DFT results

## bare W(110) surface, reaction Hf(NMe2)4 → Hf(NMe2)3* + NMe2* (Hf(NMe2)4 = tetrakis(dimethylamido)hafnium) at a full inhibitor layer of pinacolborane (bound by HBpin → BC6H12O2* + ½ H2; 2.7 per nm²), 10 Pa gas pressure, 1.48 nm² cell
transition-state theory on rev-vdW-DF2//r²SCAN+rVV10 results
remark: not checked against measurements; from a constrained structure, not a true saddle; the final products' energy is unknown; the inhibitors move aside, over an unknown barrier; with estimated vibrations
log10 of the net rate per site in s⁻¹, ignoring competing reactions (150 °C): -58.6
log10 of the net rate per site in s⁻¹, ignoring competing reactions (250 °C): -48.7
log10 of the net rate per site in s⁻¹, ignoring competing reactions (350 °C): -42.0

## a-Al₂O₃:OH (7.2 per nm²) with Ru(chd)(CO)₂* from the Ru(chd)(CO)₃ → Ru(chd)(CO)₂* + CO step, reaction Ru(chd)(CO)2* + H2 → Ru(chd)(CO)2(H2) (which leaves the surface), 1.11 nm² supercell
optB88-vdW//r²SCAN+rVV10 results
remark: not checked against measurements; one patch of a glass that a learned potential made; the slab has a lower form
reaction energy (from the separated reactants to the adsorbed products): 0.11 eV
reaction energy (from the separated reactants to the separated products): 1.05 eV
desorption energy of the gaseous product: 0.95 eV

## pristine TiN(100), TiBr4 adsorbed on a full inhibitor layer of aniline (bound by aniline → C6H6N* + ½ H2; 4.5 per nm²), less one molecule per cell,, 10 Pa gas pressure, 1.78 nm² cell
transition-state theory on rev-vdW-DF2//r²SCAN+rVV10 results
remark: not checked against measurements; with estimated vibrations
log10 of the equilibrium fractional coverage by the intact molecule, ignoring reactions (400 °C): -9.8

## bare Cu(111) surface, reaction Ru(PhEt)(Et-chd) → Ru(Et-chd)* + PhEt* (Ru(PhEt)(Et-chd) = (1-ethyl-1,4-cyclohexadiene)(ethylbenzene)ruthenium) at a full inhibitor layer of 3-hexyne (bound by hexyne → C6H9* + ½ H2; 2.7 per nm²), less one molecule per cell,, 10 Pa gas pressure, 1.48 nm² cell
transition-state theory on r²SCAN+rVV10 results
remark: not checked against measurements; a by-product's leaving isn't counted; from a constrained structure, not a true saddle; the inhibitors move aside, over an unknown barrier; the product can fall back, so it assumes a further step that takes 1 s; with estimated vibrations
log10 of the net rate per site in s⁻¹, ignoring competing reactions (150 °C): -8.5
log10 of the net rate per site in s⁻¹, ignoring competing reactions (250 °C): -9.2
log10 of the net rate per site in s⁻¹, ignoring competing reactions (350 °C): -9.7

## monoclinic HfO₂(001) after amination to coverages of 3.8 nm⁻² bridging NH₂ and 3.8 nm⁻² bridging OH, HfCl4 adsorbed, 10 Pa gas pressure, 1.06 nm² cell
transition-state theory on HSE06-D3(BJ)//r²SCAN+rVV10 results
remark: not checked against measurements; the slab has a lower form
log10 of the equilibrium fractional coverage by the intact molecule, ignoring reactions (250 °C): 0.0

## bare Ru(0001) surface, reaction Ru(dmpd)2 → C14H21Ru* + H* (by C-H scission; Ru(dmpd)2 = bis(2,4-dimethylpentadienyl)ruthenium) at a full inhibitor layer of (dimethylamino)trimethylsilane (bound by SiMe3(NMe2) → SiC5H14N* + ½ H2; 1.9 per nm²), 1.57 nm² supercell
rev-vdW-DF2//r²SCAN+rVV10 results
remark: not checked against measurements; an unconfirmed saddle; the inhibitors move aside, over an unknown barrier
activation barrier (from the adsorbed state): 1.64 eV

## α-cristobalite SiO₂(101) with a surface OCH₃ density of 4.9 nm⁻², reaction Mo(CO)6 → Mo(CO)5* + CO, 10 Pa gas pressure, 1.63 nm² cell
transition-state theory on ωB97M-V//r²SCAN+rVV10 results
remark: r2SCAN+rVV10 missed its lab check on sticking probabilities; a lower, reacted state exists
Arrhenius activation energy of the reaction from the adsorbed state (250 °C): 1.26 eV
log10 of the rate constant of the reaction from the adsorbed state in s⁻¹ (250 °C): 0.7
log10 of the reverse rate constant in s⁻¹ (250 °C): 8.9
log10 of the reaction probability per collision (250 °C): -12.1

## β-Si₃N₄(0001) with mixed OH/NH termination (6.0 and 6.0 groups per nm², respectively), reaction N-H* + Ru(C6H6)(chd) → N-Ru(chd)(C6H6·H)* (Ru(C6H6)(chd) = (benzene)(1,3-cyclohexadiene)ruthenium), 1.50 nm² supercell
HSE06-D3(BJ)//r²SCAN+rVV10 results
remark: not checked against measurements; other bonds change too; the path runs on past a lower product; the slab has a lower form
reaction energy (from the separated reactants to the adsorbed products): 2.32 eV